First-principles data

WMoSiN (Pmm2, No. 25) by PET-MAD-S 1.6 (machine-learned potential) => bulk modulus 250 GPa
Pb₃Cl₅Br (Cmc2₁, No. 36), 4.5 GPa by DFT-LDA (remark: doubtful) => mean electron mass 0.50 electron masses
Cd2SeTe (P3m1), -0.5% biaxial strain in the (11-20) plane by DFT-LDA (remark: doubtful: the gap is so narrow that the bands may be crossed or inverted) => computed band gap 0.08 eV
WMoC (tungsten molybdenum carbide) (R3m, No. 160) by PET-MAD-S 1.6 (machine-learned potential) => lowest optical phonon at the zone centre (negative if imaginary) 118.9 cm⁻¹